DFT results

[r2SCAN on HSE06 geometries] monoclinic ZrO2 in P21/c, Pb on Zr's site, charge -1, spin 1/2, about C1 symmetry, nucleus: O with 2 Zr at 2.03 to 2.06 Å and 1 Pb at 2.30 Å, 2.3 Å from the atom with the most spin (remark: this charge is never the stable one; the sign means little, as η is near 1): oxygen-17 quadrupole coupling constant (QCC) = 0.86 MHz